DFT-PBEsol gives cubic Sc₂Ru (space group No. 227) an average volume per atom of 18.4 Å3/atom.
rev-vdW-DF2 gives ZnTc2O8 (space group P-3m1) a ρ_calc of 3.67 g/cm3 and a decomposition energy (negative if stable) of -79 meV atom⁻¹.
r2SCAN+U gives Fe2Ge3O8 (space group C2/m) an average volume per atom of 10.6 Å3/atom.
DFT-r2SCAN predicts that rhombohedral Li₂₄AgNb₇O₃₂ (space group No. 160) has a net spin moment of 0.00 μB/atom.
r2SCAN+DMFT at 600 K, paramagnetic predicts that monoclinic Ca₂CoTeO₆ (space group No. 14) (double counting: following, kelvin: 600) has a computed paramagnetic-phase band gap from dynamical mean-field theory of 3.2 eV, a largest long-lived local moment of the paramagnet along a single axis from dynamical mean-field theory of 2.85 Bohr magnetons and a largest DMFT instantaneous on-site magnetic moment (z component) of 2.88 Bohr magnetons.
DFT-r2SCAN gives tetragonal Ag₂BeGeSe₄ (space group No. 82) a shear modulus of 18 GPa and a Young modulus of 50 GPa.
DFT-r2SCAN gives a Va_N⁰ center in tetragonal ZnBeGe₂N₄ (space group No. 82) a total magnetic moment difference (cell with one vacancy minus perfect cell) of 1 Bohr magnetons.
a hydrogen-like model (on r2SCAN+rVV10's band mass) predicts that interstitial Al in Tl2HfO3 (space group P21/m) (remark: a hydrogen-like estimate) has a HSE06 donor ionization energy of 0.01 eV and a HSE06 energy separation between the deepest defect level and the nearest band edge of 0.09 eV.
DFT-r2SCAN predicts that rhombohedral MgHfN₂ (space group No. 166) (no spin) has a formation enthalpy of -1.67 eV per atom.
DFT-r2SCAN predicts that the tetragonal Ta₂V₃Si₃ (102) surface (space group No. 108) has a surface formation energy of 2.69 J/m².
band alignment in G0W0 (on r2SCAN's bands) gives the (110) surface of monoclinic bismuth dioxide (BiO₂) (space group No. 15) an ionization energy (G0W0) of 6.45 eV, a G0W0 electron affinity of 4.31 eV, a hole barrier height Φh from InP (G0W0, most stable facet) of 0.47 eV, a G0W0 barrier min(Φe, Φh) for injection from InP of 0.23 eV and a G0W0 conduction band offset relative to InP for the most stable surface of 0.23 eV.
DFT-r2SCAN gives ZrPd2Cu (space group I4/mmm) a shear modulus of 63 GPa and a Young modulus of 169 GPa.